DFT results

Crystal	System	Method	Remark	(+2/+1) charge transition level above the a-Al2O3 VBM [eV]
O vacancy in the vicinity of the a-SiO2/a-Al2O3 interface	1.2 Å into the a-Al2O3 from interface 1	TASK	one site in one model; a metastable level in HSE06; a nearby site is lower; a lower state of another sort isn't counted; includes a wider rearrangement of the stack; a lower structure may be missing; the same calculation in HSE06 missed its lab check	4.13